Computed values

r²SCAN+rVV10 gives Cl3Li7O2 [I4/mmm] a D_calc of 2.10 g/cm^3, a ΔE vs. competing phases of 20 meV atom⁻¹ and an E_coh per atom of 3.79 eV per atom. r²SCAN predicts that Er2O5Si [C2/c] has a D_calc of 7.35 g/cm^3. Experiment gives Er2O5Si (C2/c) a density of 6.8 g/cm³. r²SCAN gives Ag20Bi3F32Tc [I-4] a D_calc of 7.42 g/cm^3, a ΔE vs. competing phases of 44 meV atom⁻¹ and an E_coh per atom of 3.30 eV per atom. r²SCAN predicts that ClF7Ti2 [C2/c] has a D_calc of 2.20 g/cm^3, a ΔE vs. competing phases of 18 meV atom⁻¹ and an E_coh per atom of 5.07 eV per atom. r²SCAN predicts that Mg2MnNi2Cu [Cmcm] has a D_calc of 5.65 g/cm^3, a ΔE vs. competing phases of 23 meV atom⁻¹, an E_coh per atom of 3.47 eV per atom and a Fermi-level density of states of 0.37 per eV per atom. HSEsol gives AuCs17Pr18S36 [Amm2] a D_calc of 4.60 g/cm^3 and a ΔE vs. competing phases of 17 meV atom⁻¹. r²SCAN gives Al9Co2Sr [P6/mmm] a D_calc of 3.58 g/cm^3, a ΔE vs. competing phases of -53 meV atom⁻¹, an E_coh per atom of 4.03 eV per atom and a Fermi-level density of states of 0.13 per eV per atom. As measured, Al9Co2Sr (P6/mmm) has a density of 3.49 g/cm³ (single crystal, measured density). r²SCAN predicts that PtSc6Cl10 [P-1] has a D_calc of 3.31 g/cm^3, a ΔE vs. competing phases of -5 meV atom⁻¹ and an E_coh per atom of 4.63 eV per atom. r²SCAN gives B2 AlCo [Pm-3m] a D_calc of 6.27 g/cm^3, an E_coh per atom of 4.70 eV per atom and a Fermi-level density of states of 0.182 per eV per atom. As measured, AlCo (Pm-3m) has a density of 6.1 g/cm³. r²SCAN+rVV10 gives HgSn4Se4 [C2/m] a D_calc of 6.37 g/cm^3 and an E_coh per atom of 3.20 eV per atom. r²SCAN predicts that Ge2SiVW4 [I4/mcm] has a D_calc of 13.86 g/cm^3, a ΔE vs. competing phases of 87 meV atom⁻¹, an E_coh per atom of 6.20 eV per atom and a Fermi-level density of states of 0.45 per eV per atom. GGA-PBEsol predicts that Ge5O32Zr11 [P-4] has a D_calc of 6.04 g/cm^3 and a ΔE vs. competing phases of 14 meV atom⁻¹. r²SCAN gives STeZn2 [I-42d] a D_calc of 5.09 g/cm^3, a ΔE vs. competing phases of 39 meV atom⁻¹ and an E_coh per atom of 2.78 eV per atom. r²SCAN predicts that Al3Hf2Mn [R-3m] has a D_calc of 8.06 g/cm^3, a ΔE vs. competing phases of 8 meV atom⁻¹, an E_coh per atom of 4.94 eV per atom and a Fermi-level density of states of 0.67 per eV per atom. r²SCAN+rVV10 predicts that MoTe2 [P21/m] has a D_calc of 7.46 g/cm^3, a ΔE vs. competing phases of 15 meV atom⁻¹, an E_coh per atom of 3.96 eV per atom and a Fermi-level density of states of 0.21 per eV per atom. Experimentally, it has a density of 7.67 g/cm³ (β, monoclinic). Experimentally, MoTe2 (P63/mmc) has a cohesive energy of 4.05 eV per atom (heats of formation). r²SCAN gives HgIn3Li3S9Zn2 [Cm] a D_calc of 4.58 g/cm^3, a ΔE vs. competing phases of 56 meV atom⁻¹ and an E_coh per atom of 3.26 eV per atom. r²SCAN+rVV10 gives wurtzite-derived MoN4Zn3 a D_calc of 6.01 g/cm^3, a ΔE vs. competing phases of -115 meV atom⁻¹ and an E_coh per atom of 4.16 eV per atom. r²SCAN+rVV10 gives Ca8O7(O2) [Immm] a D_calc of 3.34 g/cm^3, a ΔE vs. competing phases of 71 meV atom⁻¹ and an E_coh per atom of 5.57 eV per atom. r²SCAN gives BaIrSc [P4/nmm] a D_calc of 6.88 g/cm^3, an E_coh per atom of 5.01 eV per atom and a Fermi-level density of states of 0.35 per eV per atom. r²SCAN predicts that Ba5Ta2O10 [Ama2] has a D_calc of 6.86 g/cm^3 and an E_coh per atom of 6.38 eV per atom. r²SCAN predicts that AlHgInS4 [I-4] has a D_calc of 4.61 g/cm^3, a ΔE vs. competing phases of 21 meV atom⁻¹ and an E_coh per atom of 3.41 eV per atom. r²SCAN gives NaNb4C3As2 [R-3m] a D_calc of 6.66 g/cm^3, a ΔE vs. competing phases of 79 meV atom⁻¹, an E_coh per atom of 6.13 eV per atom and a Fermi-level density of states of 0.40 per eV per atom. r²SCAN predicts that Ag7O24V8 [P2] has a D_calc of 4.52 g/cm^3, a ΔE vs. competing phases of 21 meV atom⁻¹, an E_coh per atom of 5.09 eV per atom and a Fermi-level density of states of 0.26 per eV per atom. r²SCAN predicts that B4Bi2NaTa11 [Pmmn] has a D_calc of 13.48 g/cm^3, a ΔE vs. competing phases of 58 meV atom⁻¹, an E_coh per atom of 6.95 eV per atom and a Fermi-level density of states of 0.50 per eV per atom. GGA-PBEsol predicts that B4Cr5 [P4_2/mmc] has a D_calc of 6.58 g/cm^3, a ΔE vs. competing phases of 41 meV atom⁻¹ and a Fermi-level density of states of 0.61 per eV per atom. r²SCAN predicts that KO12Pb5Sc [C2/m] has a D_calc of 7.15 g/cm^3, a ΔE vs. competing phases of 19 meV atom⁻¹ and an E_coh per atom of 4.21 eV per atom. r²SCAN gives Si2C3H6 [R-3c] a D_calc of 1.70 g/cm^3, a ΔE vs. competing phases of 133 meV atom⁻¹ and an E_coh per atom of 4.32 eV per atom. r²SCAN+rVV10 predicts that Cu2GeTe4Tl [I-42m] has a D_calc of 6.39 g/cm^3, a ΔE vs. competing phases of 89 meV atom⁻¹, an E_coh per atom of 3.16 eV per atom and a Fermi-level density of states of 0.30 per eV per atom. r²SCAN predicts that Pt2Si2Sr [P4/nmm] has a D_calc of 9.68 g/cm^3, a ΔE vs. competing phases of 29 meV atom⁻¹, an E_coh per atom of 5.47 eV per atom and a Fermi-level density of states of 0.41 per eV per atom. r²SCAN+rVV10 gives Te5TlZr4 [P6_3/mmc] a D_calc of 7.68 g/cm^3, a ΔE vs. competing phases of 10 meV atom⁻¹, an E_coh per atom of 4.84 eV per atom and a Fermi-level density of states of 0.37 per eV per atom. r²SCAN predicts that La2PbS4 [I-42d] has a D_calc of 5.95 g/cm^3, a ΔE vs. competing phases of 14 meV atom⁻¹ and an E_coh per atom of 5.19 eV per atom. r²SCAN+rVV10 gives AlW3Te6 [Imm2] a D_calc of 8.81 g/cm^3, a ΔE vs. competing phases of 201 meV atom⁻¹ and an E_coh per atom of 4.40 eV per atom.